Q: What does r²SCAN give for triclinic InGa3SbAs3 (space group P1) (lattice parameters set to InAl3SbAs3 values)?
A: The bulk modulus is 61 GPa.

Task: estimate the PET-OMAD-S (machine-learned potential) result for rhombohedral In3Ga5P6As2 (space group R3m).
Answer: bulk modulus 68 GPa

Task: estimate the rev-vdW-DF2 result for SrI2 (space group R-3m).
Answer: bulk modulus 12 GPa

Task: estimate the r²SCAN result for SrEu4Mg (space group P4/mmm).
Answer: bulk modulus 16 GPa

Task: estimate the SevenNet-0 (machine-learned potential) result for trigonal KLi2AcBi2 (space group P-3m1).
Answer: bulk modulus 23 GPa

Task: estimate the PET-OMat-S (machine-learned potential) result for HfTa2NbC3 (space group R3m).
Answer: bulk modulus 231 GPa

Q: What does r²SCAN give for Nb3Ta2Mo4 (space group P-3m1)?
A: The bulk modulus is 223 GPa.

Q: What does PET-OMat-S (machine-learned potential) give for cubic IrAgZnGa (space group F-43m) (lattice parameters set to IrRhZnGa values)?
A: The bulk modulus is 216 GPa.

Q: What does GGA-PBEsol give for trigonal Cr4Zn2CP (space group P-3m1)?
A: The bulk modulus is 179 GPa.

Q: What does GGA-PBEsol give for cubic LiBa2O6Br (space group Fm-3m)?
A: The bulk modulus is 91 GPa.

Task: estimate the SevenNet-0 (machine-learned potential) result for monoclinic Fe2PdMn6 (space group C2/m) (remark: not the ground state).
Answer: bulk modulus 195 GPa

Task: estimate the r²SCAN result for trigonal Ga4AlBAs6 (space group P3m1).
Answer: bulk modulus 79 GPa

Task: estimate the r²SCAN result for trigonal Sn2BO3Br (space group P321).
Answer: bulk modulus 38 GPa

Task: estimate the PET-OMat-S (machine-learned potential) result for Ta2OsIr2NiZn2 (space group P-4m2) (remark: doubtful: it relaxed to a cell whose proportions differ from the given one's by over 8%).
Answer: bulk modulus 228 GPa

Task: estimate the SevenNet-0 (machine-learned potential) result for tetragonal BaCa2InO4F (space group I4/mcm).
Answer: bulk modulus 80 GPa

Q: What does MACE-MPA-0+D3(BJ) (machine-learned potential) give for rhombohedral LiFeO3 (space group R-3)?
A: The bulk modulus is 81 GPa.